Ti₂W₃Ta₂ (R-3m, #166); r2SCAN+SOC; volume: 16.5 Å³/atom
tetragonal ZrO₂, at 20 GPa; LDA; calculated smallest direct gap: 4.151 eV; vs measured: ZrO2 (tetragonal, P42/nmc): smallest direct gap = 5.87 eV (film, nanostructure, 5 nm layers in Al2O3 nanolaminate, Al2O3 absorption subtracted, optical transmission and reflection)
Ru₃LaSr₂O₉ (P-3m1, #164); r2SCAN; density: 6.848 g/cm³; mean distance to the nearest neighbour: 2.129 Å; lattice constant a: 5.589 Å; lattice constant c: 6.825 Å; mean distance from Ru to its 6 nearest neighbours: 1.975 Å
BeMg₃N₂O (P4/mmm, #123); PET-OMAD-S (machine-learned potential); bulk modulus: 131 GPa
Ca2HgNAs (P4/mmm), on the lattice of Ca2HgNSb; PBEsol (remark: without LO-TO splitting); highest zone-center phonon frequency: 402 cm-1
Ca2AuO2Cl (R-3m), on the lattice of Ca2AuO2Br; LDA; calculated band gap: 2.97 eV
PbSr₃Te₄ (Pmmm, #47); PET-MAD-S 1.6 (machine-learned potential); shear modulus (Hill average): 21.87 GPa; Young's modulus (Hill average): 54.82 GPa; Poisson's ratio (Hill average): 0.254; longitudinal speed of sound in a polycrystal: 3.459 km/s; transverse speed of sound in a polycrystal: 1.988 km/s; elastic Debye temperature: 197.6 K
BeS (P-3m1, #164), -3% biaxial strain in the (0001) plane; HSE06+D3; volume: 14.9 Å³/atom